## GaSn8Ge (gallium tin germanide) (P1, no. 1)
DFT-r2SCAN results
net magnetization: 0.00 μB per atom

## Na2HgO2 (sodium mercury oxide) (I4/mmm, no. 139)
DFT-HSE06 results
net magnetization: 0.00 μB per atom